r²SCAN+rVV10 gives hexagonal La2O3(0001), originally bare, with an adsorbed HCl density of 5.8 nm⁻² (1.20 nm² cell) (remark: a rebuilt layer, which a real surface needn't reach) a total number of ruptured back bonds in the cell of 9.
r²SCAN+rVV10 predicts that initially bare GaN(10-10), after replacing 2 N by 3 O at 4.1 places per nm² (0.99 nm² cell) has a total number of ruptured back bonds in the cell of 0.